one Ga atom on free-standing monolayer 1H-MoSe2 with two neighbouring empty Se columns, where it lands / r²SCAN+rVV10 (remark: this method missed its lab check) / normal distance to the central plane of the 2D layer 0.88 Å